According to SCAN, YScAl4N6 (Cm, monoclinic) (+0.75% equibiaxial strain in (001)) has a hole mass (harmonic mean over directions) of 0.513 m_e.

According to PBE, SnSi3CGe3 (Amm2, orthorhombic) (+1% [010] uniaxial strain) has a density of states within about 0.2 eV of the Fermi level of 0.253 states/eV per atom, an energy relative to the unstrained cell of 0.585 meV/atom and a uniaxial stress, positive in tension of 0.817 GPa.

At the SevenNet-l3i5 (machine-learned potential) level, ZrTi2V2N5 (Immm, orthorhombic) (+1% biaxial (001) strain at constant perpendicular cell length) shows an energy relative to the unstrained cell of 3.822 meV/atom and a mean in-plane stress, positive in tension of 6.063 GPa.

According to PBEsol, calcite-type ScBO3 has a static dielectric constant of 14.4.

At the PBE level, Ga2AlP3 (P3m1) (+1% biaxial strain in the (11-20) plane) shows an energy relative to the unstrained cell of 2.095 meV/atom and a mean in-plane stress, positive in tension of 1.694 GPa.

According to r2SCAN, HfSn2SiO8 (Pmmm) (-2% biaxial strain in the (001) plane) has a hole mass (harmonic mean over directions) of 2.084 m_e, an energy relative to the unstrained cell of 19.76 meV/atom and a mean in-plane stress, positive in tension of -14.27 GPa.

According to PBEsol, 2H-CuAlO2 has a lowest optical phonon at the zone centre (negative if imaginary) of 73.00 cm⁻¹.

According to rev-vdW-DF2, Al2PCl (P-6m2) has a density of 1.891 g/cm³, a mean distance to the nearest neighbour of 2.272 Å, a lattice constant a of 3.797 Å, a lattice constant c of 16.94 Å and a mean distance from the Cl site to its first shell of neighbours of 2.121 Å.

According to WC, rock-salt ScP has a density of states within about 0.2 eV of the Fermi level of 0.130 states/eV per atom.

According to PBEsol, MgCd2Se3 (Cmc2_1, orthorhombic) (constrained to the MgCd2S3 lattice) (remark: without LO-TO splitting) has a highest zone-center phonon of 354 cm-1.

At the PBE level, ordered Hf0.25Zr0.75O2 (Pm, monoclinic) shows a volume of 21.4 Å³/atom.

According to PBEsol, Pb3CdSe4 (C2/m, monoclinic) has a volume of 26.8 Å³/atom.